First-principles data

the Na2Mg2O3 (10-2) surface in P21/c was studied in r2SCAN meta-GGA, where its E_vac − E_VBM equals 4.32 eV.

Within HSE06 hybrid DFT, boron subarsenide (B6As) (temperature: 300) is found to have a HSE06 BTE lattice thermal conductivity κ_L in the best-conducting direction at 300 K of 163.17 W/m·K, a HSE06-BTE average κ_lat at 300 K with no isotope scattering of 165.58 W/m·K, a 4-phonon scattering normalised by total scattering for heat-transporting modes at 300 K (phonon Boltzmann equation, HSE06 hybrid DFT) of 1.3 %, a MFP below which phonons contribute 50% of κ_lat at 300 K (HSE06, BTE) of 631.2 nm, a lattice thermal conductivity κ_a at 300 K (Boltzmann transport, HSE06 hybrid functional) of 163.17 W/m·K and a lattice contribution to the thermal conductivity along b at 300 K (Boltzmann transport, HSE06 hybrid functional) of 163.17 W/m·K. In the lab, it shows a thermal conductivity of 1.2 W/(cm K) (boron carbide type, rhombohedral, 300 K, crystal orientation not reported).